First-principles data

Task: estimate the r²SCAN result for RhPdCuAl (No. 216) (+2% biaxial strain in the (111) plane).
Answer: electronic density of states near the Fermi level (within about 0.2 eV) 0.259 states/eV per atom, Fermi-surface average of vF 6.706 10⁵ m/s, E_strain 11.89 meV/atom and average in-plane normal stress (+ tensile, − compressive) 6.939 GPa

Task: estimate the PET-MAD-S 1.6+D3(BJ) (machine-learned potential) result for Li2InAlTe4 (No. 82).
Answer: atomic volume 30.8 Å^3/atom